Computed values

orthorhombic Ca$_{2}$Ni$_{4}$InSb$_{3}$ in C222, #21, Ca-site Ba, on 1 of 6 sublattice sites by r2SCAN -> N(E) within ~0.4 eV of E$_{F}$ 0.543 states/eV per atom
Sc2Pt5Ge in Pbam, Lu substituting for Sc, 1 in 8 by r2SCAN+D3(BJ) -> N(E) within ~0.4 eV of E$_{F}$ 0.515 states/eV per atom
trigonal Zr$_{6}$CN$_{2}$ in P-31m, #162, neutral N monovacancy, 27 atoms per supercell by r2SCAN -> N(E) within ~0.4 eV of E$_{F}$ 0.774 states/eV per atom
CoNiAl in I41md, Ge substituting for Al (next to 2 Al, 6 Co and 4 Ni), 25% Ge by r2SCAN -> N(E) within ~0.4 eV of E$_{F}$ 0.630 states/eV per atom, degree of spin polarisation around E$_{F}$ -33.63 %, maximum site-projected spin moment 1.762 Bohr magnetons
tetragonal Y$_{2}$PdAg in P4/mmm, #123, neutral Y monovacancy, 32 atoms per supercell by WC -> N(E) within ~0.4 eV of E$_{F}$ 0.740 states/eV per atom
hexagonal MoAl$_{5}$ in P6$_{3}$22, #182, Mo-site Cd, on 1 of 6 sublattice sites by r2SCAN -> N(E) within ~0.4 eV of E$_{F}$ 0.280 states/eV per atom
triclinic Hf$_{3}$CN$_{2}$ in P-1, #2 by r2SCAN -> N(E) within ~0.4 eV of E$_{F}$ 0.250 states/eV per atom
MoFe4Pt in F-43m, Pb substituting for Mo, 1 in 4 by AM05 (remark: doubtful) -> N(E) within ~0.4 eV of E$_{F}$ 0.931 states/eV per atom, degree of spin polarisation around E$_{F}$ -12.46 %, net spin magnetic moment per cell 31.45 Bohr magnetons, maximum site-projected spin moment 2.097 Bohr magnetons
Zr2Si in I4/mcm by MS-PBEl -> N(E) within ~0.4 eV of E$_{F}$ 0.570 states/eV per atom
monoclinic Ni$_{5}$Cu$_{7}$ in C2/m, #12 by r2SCAN+rVV10 -> N(E) within ~0.4 eV of E$_{F}$ 1.100 states/eV per atom
rhombohedral CaBi$_{2}$RuO$_{6}$ in R3, #146, Bi-site Pb (site 1 of 2), on 1 of 6 sublattice sites by r2SCAN -> N(E) within ~0.4 eV of E$_{F}$ 0.236 states/eV per atom, degree of spin polarisation around E$_{F}$ -98.41 %, net spin magnetic moment per cell 7 Bohr magnetons, maximum site-projected spin moment 1.562 Bohr magnetons
trigonal VSi$_{2}$ in P3$_{2}$12, #153, vanadium-site Bi, on 1 of 9 sublattice sites by r2SCAN -> N(E) within ~0.4 eV of E$_{F}$ 0.401 states/eV per atom
monoclinic Hf$_{4}$Zr$_{2}$CN$_{5}$ in C2/m, #12 by PBEsol -> N(E) within ~0.4 eV of E$_{F}$ 0.267 states/eV per atom, Hill shear modulus 176.0 GPa, Young's modulus (Voigt–Reuss–Hill average) 434.3 GPa, Poisson's ratio (Hill) 0.234, longitudinal acoustic velocity (polycrystalline average) 6.614 km s⁻¹, transverse elastic wave velocity in the polycrystal 3.897 km s⁻¹
monoclinic ordered TaWS$_{0.5}$Se$_{3.5}$ in Pm, #6, W-site Sc (next to 2 S and 4 Se), on 1 of 8 sublattice sites by rev-vdW-DF2 -> N(E) within ~0.4 eV of E$_{F}$ 0.450 states/eV per atom
monoclinic LaScAl$_{4}$ in C2/m, #12 by PBEsol -> N(E) within ~0.4 eV of E$_{F}$ 0.599 states/eV per atom
Pd6NiAg2Sn3 in C2/m by r2SCAN (remark: doubtful: the average over energy may be far from the value at the Fermi level itself, and can even change the other way) -> N(E) within ~0.4 eV of E$_{F}$ 0.411 states/eV per atom
orthorhombic In$_{2}$Al$_{2}$NAs$_{3}$ in Amm2, #38, In-site Cd (next to 2 As and 2 N), Cd doping level: 25% by r2SCAN -> N(E) within ~0.4 eV of E$_{F}$ 0.240 states/eV per atom
B2 VRu in Pm-3m by LDA -> N(E) within ~0.4 eV of E$_{F}$ 1.573 states/eV per atom
orthorhombic Mg$_{2}$Ir$_{3}$Zn$_{3}$ in Amm2, #38, neutral N interstitial defect, 24 atoms per supercell by LDA -> N(E) within ~0.4 eV of E$_{F}$ 0.511 states/eV per atom
trigonal Pd$_{2}$In$_{3}$ in P-3m1, #164, Pd-site Sn, Sn doping level: 16.7% by r2SCAN -> N(E) within ~0.4 eV of E$_{F}$ 0.345 states/eV per atom
tetragonal La$_{2}$YPt$_{2}$ in P4/mbm, #127, neutral Y monovacancy, 30 atoms per supercell by vdW-DF-cx -> N(E) within ~0.4 eV of E$_{F}$ 0.910 states/eV per atom
Ti6NbMoC4 in R3m, Pb substituting for Ti (site 1 of 2), 1 in 12 by HSE03 -> N(E) within ~0.4 eV of E$_{F}$ 0.523 states/eV per atom
trigonal LaY$_{2}$Ga$_{6}$ in P-31m, #162 by HSE06 -> N(E) within ~0.4 eV of E$_{F}$ 0.346 states/eV per atom
TaWCN in P-6m2, neutral W vacancy (next to 6 C), 32-atom cell by LDA -> N(E) within ~0.4 eV of E$_{F}$ 0.256 states/eV per atom
orthorhombic Ti$_{3}$Nb$_{2}$Ru$_{6}$Al in Pmm2, #25, neutral Ti monovacancy (next to 1 Al, 1 Nb, 8 Ru and 4 Ti), 24 atoms per supercell by r2SCAN (remark: doubtful: the average over energy may be far from the value at the Fermi level itself, and can even change the other way) -> N(E) within ~0.4 eV of E$_{F}$ 0.333 states/eV per atom
L12 PdCu$_{3}$ in Pm-3m, #221, Pd-site Au, on 1 of 8 sublattice sites by PBEsol -> N(E) within ~0.4 eV of E$_{F}$ 0.342 states/eV per atom
monoclinic ordered Ge$_{1.5}$Si$_{1.5}$C in Pm, #6 by SCAN -> N(E) within ~0.4 eV of E$_{F}$ 0.140 states/eV per atom
cubic MgRh$_{2}$ in Fd-3m, #227, Rh-site Pt, on 1 of 16 sublattice sites by r2SCAN+SOC -> N(E) within ~0.4 eV of E$_{F}$ 0.883 states/eV per atom
trigonal VSiC$_{2}$ in P3m1, #156, neutral vanadium self-interstitial, 48 atoms per supercell by r2SCAN -> N(E) within ~0.4 eV of E$_{F}$ 0.416 states/eV per atom
tetragonal Ba$_{2}$Ag$_{4}$BiAs$_{3}$ in P-4m2, #115, neutral As monovacancy (4-fold site), 30 atoms per supercell by BEEF-vdW -> N(E) within ~0.4 eV of E$_{F}$ 0.291 states/eV per atom
tetragonal Ba$_{2}$LaCu$_{3}$O$_{7}$ in P4mm, #99, O-site Br (site 3 of 4), on 1 of 28 sublattice sites by PBEsol -> N(E) within ~0.4 eV of E$_{F}$ 0.366 states/eV per atom
TaMo7N8 in Cm, P substituting for N (site 5 of 6), 1 in 16 by HSE06 -> N(E) within ~0.4 eV of E$_{F}$ 0.276 states/eV per atom